We ran PBE0-D3(BJ) on the gas-phase reaction GaCl → Ga + Cl and found that its Ga-Cl internuclear distance to the outgoing ligand in the undissociated reactant is 2.215 angstrom, its summed Wiberg-Mayer bond order to the departing ligand is 1.07, its inverse compliance constant of the breaking bond is 175 N/m, its Bader charge of the leaving ligand in the reactant is -0.66 e and its electronic dissociation energy to unrelaxed fragments is 467 kJ mol⁻¹. When the gas-phase reaction GaCl(NMe2)2 → Ga(NMe2)2 + Cl is calculated with PBE0-D3(BJ), the Ga-Cl internuclear distance to the outgoing ligand in the undissociated reactant is 2.145 angstrom, the summed Wiberg-Mayer bond order to the departing ligand is 0.93, the inverse compliance constant of the breaking bond is 225 N/m, the Bader charge of the leaving ligand in the reactant is -0.62 e and the electronic dissociation energy to unrelaxed fragments is 455 kJ mol⁻¹. When the gas-phase reaction GaCl(OiPr)2 → Ga(OiPr)2 + Cl is calculated with PBE0-D3(BJ), the Ga-Cl internuclear distance to the outgoing ligand in the undissociated reactant is 2.120 angstrom, the summed Wiberg-Mayer bond order to the departing ligand is 0.98, the inverse compliance constant of the breaking bond is 248 N/m, the Bader charge of the leaving ligand in the reactant is -0.58 e and the electronic dissociation energy to unrelaxed fragments is 431 kJ mol⁻¹. When the gas-phase reaction GaCl2(NEt2) → GaCl(NEt2) + Cl is calculated with PBE0-D3(BJ), the Ga-Cl internuclear distance to the outgoing ligand in the undissociated reactant is 2.120 angstrom, the summed Wiberg-Mayer bond order to the departing ligand is 0.97, the inverse compliance constant of the breaking bond is 250 N/m, the Bader charge of the leaving ligand in the reactant is -0.58 e and the electronic dissociation energy to unrelaxed fragments is 429 kJ mol⁻¹.